{"formula": "CH4 adsorbed on GaAs(100)-(2×2), ending in As-S pairs", "case": "coverage 0.78 per nm², intact", "xc": "r2SCAN+rVV10", "minimum nonbonded H(ads)···As(surf) distance [Å]": 3.25, "largest-magnitude change in C-H bond length on adsorption (signed) [Å]": 0.003}